Computed values

| compound | case | theory | length of the Re–F bond that is cleaved in the reaction [Å] | rhenium-fluorine bond order from Mayer analysis for the bond that the reaction breaks | length of the B–Cl bond that is cleaved in the reaction [Å] | boron-chlorine bond order from Mayer analysis for the bond that the reaction breaks | rhenium–chlorine distance for the bond that the reaction forms [Å] | Mayer bond order for the rhenium–chlorine bond established in the course of the reaction |
|---|---|---|---|---|---|---|---|---|
| saddle point for the gas-phase ReF6 + BCl3 → ReClF5 + BCl2F ligand-exchange reaction | S = 1/2 pathway, step 1/2 | ωB97X-D3(BJ) | 1.95 | 0.67 | 1.83 | 1.01 | 2.81 | 0.37 |